Task: estimate the r²SCAN+D3(BJ) result for Pt3S5Se5Sn2 [P3m1].
Answer: density ρ 7.077 g/cm^3, ⟨dNN⟩ 2.523 Å, unit cell dimension a 3.677 Å, c 27.61 Å and mean Sn-site bond distance (CN = 6) 2.624 Å